DFT results

- hexagonal LaNi5In (space group P63/mmc), (10-10) surface: DFT-r2SCAN surface energy 1.53 J/m2
- orthorhombic ordered ZnSnSb0.5P1.5 (space group P2221), (011) surface: DFT-r2SCAN surface energy 0.66 J/m2
- monoclinic SnTaO3 (space group C2), (001) surface: DFT-r2SCAN surface energy 0.46 J/m2
- tetragonal PaSc3Os4 (space group P4/mmm), (312) surface: DFT-r2SCAN surface energy 2.21 J/m2
- orthorhombic Mg2Pd6P (space group Immm), (211) surface: DFT-r2SCAN surface energy 1.35 J/m2
- Al, (100) surface: DFT-r2SCAN surface energy 1.09 J/m2; vs experimental value: Al (fcc, Fm-3m): mean surface energy 1.085 J/m² (polycrystal)
- orthorhombic MnPd3Ge2 (space group Pmc21), (120) surface: DFT-r2SCAN surface energy 1.14 J/m2
- monoclinic Cd2ZnSe3 (space group Cc), (22-1) surface: r2SCAN+rVV10 surface energy 0.62 J/m2